Within ωB97M-V/SMD//B3LYP-D4, the aqueous cleavage of the Si-H bond of Si(SiH3)F2-H (a cluster model of silicon) by OH⁻ with N(CH3)4⁺ (3 further explicit waters, etchant at 1 mol/L, its parts already together, associative path) (remark: this method missed its lab check; no saddle was found, so a constrained structure stands in for it) is found to have a Gibbs free energy of the first transition state (Si-O bond formation and H transfer) relative to the separated reactants at 25 °C of 28.7 kJ/mol.
Within r²SCAN on HSE06 geometries, Ni on Ti's site in anatase TiO2 in I41/amd (charge +2, spin 1, about C2 symmetry) (remark: a lower, rearranged state exists) is found to have a total spin population on the Ni atoms of 0.11 electrons, a total spin population on the O atoms of 1.96 electrons and a total spin population on the Ti atoms of -0.07 electrons.
An O atom (neighbours Zn at 1.95 Å (which has 4 O), Zn at 1.98 Å (4 O), In at 2.13 Å (5 O), Zn at 2.21 Å (4 O); 2.35 Å from the defect) at an O vacancy (charge +2; the missing O was bonded to 2 In and 2 Zn; nearest metals In at 2.2 Å, Zn at 2.5 Å, Zn at 2.5 Å, Zn at 2.9 Å and Zn at 3.2 Å) in a-InGaZnO (In:Ga:Zn = 5:1:6) was studied in LAK on r²SCAN geometries (remark: such values missed their lab check; a learned potential made the glass; includes a lasting rearrangement of the glass), where its ¹⁷O quadrupolar coupling constant C_Q equals 1.88 MHz and its asymmetry parameter η of the electric field gradient tensor equals 0.56.
Adsorbed Si* on the (111) facet of copper (Cu) in Fm-3m (unreconstructed, B step (close-packed, triangular microfacet), vicinal (332), terrace width 11.7 Å, 1 Si per 7.6 Å of step, Si in a step fcc hollow bonded to 1 terrace and 2 step-edge Cu) was studied in DFT (PBEsol), where its vertical distance above the unrelaxed step edge equals 1.55 Å, its lateral position relative to the bulk-terminated step edge (lower-terrace side positive) equals -0.84 Å and its minimum Si-Cu distance equals 2.22 Å.
Within RPBE//rev-vdW-DF2, MoO2(acetylacetonate)2 adsorbed on Mo(321) with an B precoverage of 16.2 nm⁻² (1.67 nm² cell, acac: acetylacetonate) (remark: the same calculation in rev-vdW-DF2 missed its lab check on clean surfaces) is found to have an adsorbate binding energy (negative = attractive) of -1.27 eV.
Within r²SCAN+rVV10, the reaction F* + H* → HF(g) (recombinative desorption) at two neighbouring top atoms (Ge-F and Ge-H) on Si(111) surface with all other surface sites capped by H (slab model with a 1.15 nm² lateral cell) is found to have a zero-point vibrational energy correction to the barrier height of -0.09 eV.
Au on Si's site next to In on Si's site in diamond cubic Si in Fd-3m (charge +1, spin 1/2, about Cs symmetry, nucleus: Si with 4 Si at 2.35 to 2.36 Å, 3.73 Å from the atom with the most spin, mean of 2 alike) was studied in PBEsol on HSE06 geometries, where its local spin population from Voronoi analysis equals 0.025 electrons.
Within HSE06 ΔSCF on r²SCAN+rVV10 geometries, an N atom (in C5H16NSi2; bonded to H and 2 Si, and to Al of the surface) of reacted SiMe3(NHSiMe3) (split into C5H16NSi2 (on Al and N) and CH3 (on Al)) on bare AlN(10-10) (coverage 0.59 per nm²) (remark: its lab check passed, but had no case like this; other products may be lower) is found to have a N 1s binding energy (referenced to the vacuum level of the adsorbate-free surface, calibrated to one measured line) of 404.01 eV and a N 1s relative binding energy (substrate line set to zero) of 2.89 eV.
Zr on Zn's site in Zn4SeS3 in P-43m (an ordered alloy) was studied in hybrid DFT (HSE06), where its nearest-neighbour distance dNN of Zr (neighbour: S), charge +2 equals 2.42 Å, its distance of the Zr atom from the lattice site, charge +2 equals 0.04 Å, its nearest-neighbour distance dNN of Zr (neighbour: S), charge +1 equals 2.47 Å, its distance of the Zr atom from the lattice site, charge +1 equals 0.10 Å, its nearest-neighbour distance dNN of Zr (neighbour: S), charge 0 equals 2.51 Å and its distance of the Zr atom from the lattice site, charge 0 equals 0.09 Å.
Within PBEsol ΔSCF on r²SCAN+rVV10 geometries, a C atom (in C8H19MoN2S; bonded to N and 3 C; one of 2 alike) of the adsorbed product of the step O-Mo(NtBu)2(NMe2)* + H2S → O-Mo(NtBu)2(SH)* + HNMe2 (earlier: Mo(NtBu)2(NMe2)2 binds at O-H and loses NMe2 as HNMe2) on α-cristobalite SiO2 (101) with silanol number αOH = 4.9 nm⁻² (single silanols) (0.61 nm⁻² coverage) (remark: its lab check passed, but had no case like this; the product may have lower forms) is found to have a C 1s binding energy (referenced to the vacuum level of the adsorbate-free surface, calibrated to one measured line) of 291.39 eV.
Interstitial copper in alpha-aluminum oxide (total magnetization (μB): 1 for q = 0, 0 for q = -1, metastable minimum for q = -1) was studied in HISS (remark: one charge is never the lowest (negative U); such values missed their lab check), where its E_rel (q = 0, from the q = -1 geometry) equals 1.76 eV and its E_rel (q = -1, from the q = 0 geometry) equals 1.60 eV.
Within DFT (PBEsol), interstitial platinum in sinoite (disilicon dinitride oxide) (at the energy minimum of the migration path) (remark: a rival form or path lies close; not checked against measurements) is found to have a minimum principal component of the elastic dipole tensor for q = 0 (positive = expansive) of 1.5 eV, an intermediate principal elastic dipole component, charge 0 (sign convention: positive = expansive) of 4.2 eV and a maximum eigenvalue of the elastic dipole tensor Pij for q = 0 (positive = expansive) of 5.0 eV.
an additional titanium atom in the amorphous Si3N4 matrix (q = 0, average of the lowest-energy sites of the cells) was studied in DFT (r2SCAN) (remark: not checked against measurements; a learned potential made the glass; the guest binds to a flaw of the glass in some cells; the glass settled further in some cells), where its solution energy with respect to elemental bulk Ti equals -0.20 eV and its solution energy referenced to the isolated Ti atom equals -4.85 eV.
Within DD-RSH-CAM, interstitial gold in β-gallium(III) oxide in C2/m (remark: a lower state may be missing; spin-orbit coupling matters here, and is left out; less sure for a partly filled d or f shell; the host's gap may be too wide; this method missed its lab check) is found to have a (-/+) level relative to the valence band maximum of 5.53 eV and a (-/+) level's depth below the conduction band minimum of 0.20 eV.
the gas-phase dissociative ionization e⁻ + SeCl(NHtBu) → Se(NHtBu)⁺ + Cl + 2 e⁻ was studied in r²SCAN-D4//ωB97X-D3(BJ) (remark: not checked against measurements), where its Eth (thermochemical, 0 K) equals 10.33 eV.
Within r²SCAN ΔSCF on r²SCAN+rVV10 geometries, an F atom (in F5W; bonded to W; F-W 1.88 Å) of the adsorbed product of the step WF6 → WF5* + F* on clean (10-10) surface of GaN (1.01 nm⁻² coverage) (remark: not checked against measurements; the product may have lower forms; less sure, as electrons probably drifted into a level that the hole pulls down) is found to have a F 1s binding energy minus that of F bonded to W in gaseous WF6 of -3.90 eV and a final-state effect on the F 1s core-electron binding energy shift from F bonded to W in gaseous WF6 of -1.93 eV.
Within HSE06 on r²SCAN geometries, F interstitial at the As core of the perfect 60° dislocation in gallium arsenide (GaAs) in F-43m (Burgers vector 1/2⟨110⟩, line along ⟨110⟩, glide plane (111), core structure: glide set, with a 5/7 ring and a single period, one defect per 16.0 Å of line) (remark: the same calculation in r2SCAN missed its lab check in Si; includes the potential of a charged line, which depends on the cell) is found to have an Eb to the dislocation (Eb > 0 attractive), EF at midgap, q_core = +1, q_bulk = -1 of 0.83 eV and a binding energy to the dislocation in charge state -1 (positive = attractive) of 0.49 eV.
An O atom (bonded to 1 Ga and 2 Zn; 3.54 Å from the defect) at an O vacancy (charge 0; the missing O was bonded to 2 Ga and 1 Zn; nearest metals Ga at 1.5 Å, Ga at 1.6 Å, Zn at 2.4 Å, Ga at 3.3 Å and Zn at 3.5 Å) in a-InGaZnO (In:Ga:Zn = 1:3:6) was studied in DFT (r2SCAN) (remark: such values missed their lab check; a learned potential made the glass), where its ¹⁷O quadrupolar coupling constant C_Q equals 4.48 MHz and its asymmetry parameter η of the electric field gradient tensor equals 0.15.
Niobium on the barium site in tetragonal BTO in P4mm was studied in DD-RSH-CAM (remark: the perfect host is probably unstable at 0 K), where its nearest-neighbour distance dNN of Nb (neighbour: O), charge +3 equals 1.90 Å, its distance of the Nb atom from the lattice site, charge +3 equals 1.02 Å, its nearest-neighbour distance dNN of Nb (neighbour: O), charge +2 equals 1.95 Å, its distance of the Nb atom from the lattice site, charge +2 equals 1.01 Å, its nearest-neighbour distance dNN of Nb (neighbour: O), charge +1 equals 1.95 Å and its distance of the Nb atom from the lattice site, charge +1 equals 0.98 Å.
Within hybrid DFT (HSE06), a germanium–yttrium defect pair (Ge_Zr–Y_Zr) in baddeleyite (zirconium dioxide) (ground-state structure at each charge state q) (remark: the pair may not be bound; its two charges lie on unlike sites or axes; not checked against measurements) is found to have a (3-/-) level relative to the valence band maximum of 4.07 eV, a pressure coefficient of the energy separation from the VBM up to the (-1/-3) level of 42 meV/GPa and a linear pressure coefficient of E_CBM − ε(-1/-3) of -45 meV/GPa.
An O atom (bonded to 2 In and 1 Ga; 3.45 Å from the defect) at interstitial H (charge -1; as a hydroxyl; nearest metals Ga at 2.4 Å, In at 2.4 Å, In at 2.5 Å, In at 2.7 Å and In at 3.5 Å) in amorphous In-Ga oxide (In:Ga = 3:1) was studied in DFT (r2SCAN) (remark: such values missed their lab check; a learned potential made the glass; metals trap two of the electrons, and in HSE06 such forms are almost never as stable as charge +1; includes a lasting rearrangement of the glass), where its ¹⁷O quadrupolar coupling constant C_Q equals 5.29 MHz and its asymmetry parameter η of the electric field gradient tensor equals 0.19.
an O vacancy near the interface of GeO2 on Ge(111) (4.7 Å into the amorphous GeO2 from interface 1, at a site bonded to 2 Ge) was studied in hybrid DFT (HSE06) (remark: one site in one model; one charge is only metastable; this method missed its lab check; includes rebonding), where its defect level for the vertical transition from charge +1 to 0, measured from the germanium valence band edge equals 0.84 eV, its relaxation energy after the vertical transition from charge +1 to 0 equals 2.49 eV and its mass-weighted atomic displacement on charge capture or emission, ΔQ (+1/0) equals 18.3 amu^½ Å.
Within PBEsol on r²SCAN geometries, iron on the silicon site in tantalum disilicide (TaSi2) in P6222 (remark: not checked against measurements) is found to have a Fe impurity formation energy, referenced to bulk Fe and bulk Si of 1.36 eV.
the transfer of one hydrogen atom from (CH3)3CNH2* to the surface, leaving CH3C(CH2)(CH3)NH2*, on Rh(111) initially covered with 1.9 Cp rings/nm² (slab area 1.57 × 10⁻¹⁴ cm² per cell) was studied in RPBE//rev-vdW-DF2 (remark: any barrier to entering the layer is left out), where its apparent activation energy relative to the gas-phase reactant equals 1.19 eV.
Within RPBE at r²SCAN's lattice, a nitrogen–tin defect pair (N_O–Sn_In) in c-indium(III) oxide (charge 0, C1 symmetry, local vibrational mode: the only one) (remark: its lab check passed, but had no case like this) is found to have a harmonic wavenumber ν̃ of 704 cm⁻¹.
interstitial O near the interface of amorphous HfO2 on amorphous In3GaZn2O8 (5.9 Å into the amorphous HfO2 from interface 1, bonded to 2 Hf + 1 O at charge +2, bonded to 3 Hf at charge -2) was studied in DFT (r2SCAN) (remark: one site in one model; a metastable level in HSE06; the glass itself may hold the carrier; includes a wider rearrangement of the stack; the defect moves or rebonds away from this site; not converged with the cell's size; its depth differs with its charge; the same calculation in HSE06 missed its lab check), where its (-1/-2) charge transition level above the VBM of amorphous In3GaZn2O8 equals 0.29 eV.
The recoil ejection of HfCl3 from the surface of chlorinated monoclinic HfO2(-111) (2.3 terminal Cl nm⁻², 6.9 bridging Cl nm⁻²) (HfCl3 kicked as a unit along the outward surface normal, shared ligands included, bound by 4 Hf-O and 5 Cl-Hf bonds, Hf 2.16 Å below the topmost atom, 1.31 nm² supercell, T = 0 K) was studied in HSE06 on r²SCAN geometries (remark: not checked against measurements), where its neutral HfCl3 removal energy at frozen geometry equals 15.21 eV.
An N atom (bonded to 4 Ga at 1.86 to 1.99 Å; 3.1 Å from the defect's centre; 1.4 Å into the GaN from the interface at the Ga face (0001) of GaN) at an N vacancy (charge +3; 3.9 Å into the GaN from the interface at the Ga face (0001) of GaN) in a stack of SiO2 on the polar faces of GaN was studied in PBEsol ΔSCF on HSE06 geometries (remark: atoms' shifts narrowly missed their lab check; one small model of the interface; an unsure alignment), where its N 1s core-level shift relative to the mean binding energy inside defect-free GaN equals 1.20 eV, its initial-state N 1s CLS vs. the mean line of the defect-free GaN interior equals 1.31 eV and its core-hole screening term in the nitrogen 1s photoemission shift from the mean line inside the GaN before the defect is introduced equals -0.11 eV.
Within r²SCAN on r²SCAN+rVV10 geometries, N in place of O at the 180° domain wall on (010) in polar orthorhombic (Pca21) ZrO2 (with the tetragonal pattern kept and the polar layers in register, charge -1, defect at (0.25, 0.25, 0.25) of the non-polar parent's cell, 4-fold O site, one defect per 54 Å² of wall) (remark: not checked against measurements; uncorrected for its images' field, which can attract the wall) is found to have a binding energy between defect and domain wall, Eb > 0 for attraction of -0.002 eV and an energy difference between the two domains (absolute value) of 0.002 eV.
An aluminum–tantalum defect pair (Al_Zr–Ta_Hf) in HZO (HfZrO4) in Pc (ferroelectric orthorhombic phase with alternating (001) planes of Hf and Zr, q = -2) was studied in DFT (r2SCAN), where its QTAIM charge of a single O atom 0.7 Å away from the defect centre equals -1.36 e, its QTAIM charge of a single O atom 2.1 Å away from the defect centre equals -1.38 e, its QTAIM charge of a single O atom 2.3 Å away from the defect centre equals -1.31 e, its QTAIM charge of a single O atom 2.6 Å away from the defect centre equals -1.34 e, its QTAIM charge of a single O atom 2.8 Å away from the defect centre equals -1.42 e and its QTAIM charge of a single Zr atom 2.9 Å away from the defect centre equals 2.38 e.
Within RPBE on r²SCAN geometries, a recoiling Al atom in AlF3 (α-AlF3 structure, bonded to 6 F, 176-atom cell at 0 K, kicked along [-0.73 1 -0.27 0.68], 43° from pointing at a bonded neighbour, on a line that passes 0.8 Å from the F atom 3.6 Å ahead, one trajectory after a recoil of 29.7 eV) (remark: not checked against measurements) is found to have an excess energy of the relaxed damaged cell over the undamaged cell of 6.14 eV.
interstitial H near the interfaces of the Hf0.5Zr0.5O2/SiO2 stack on Si(001) (d = 0.7 Å into a-SiO2 from the first SiO2/Hf0.5Zr0.5O2 interface (interface 2), 1×O in the +1 state, 1×Hf in the -1 state) was studied in hybrid DFT (HSE06) (remark: one site in one model; the H stays a proton, with its electrons on the stack's own atoms; its depth differs with its charge; this method missed its lab check), where its spacing of the (q/q−1) and (q+1/q) charge transition levels, U_eff = ε(q/q−1) − ε(q+1/q), at q = 0 equals -4.04 eV.